With PBEsol, we obtain for the (001) facet of Pb4SSe2Te (C2/m, no. 12) (21.3-Å-thick slab) a VBM depth below vacuum of 5.12 eV.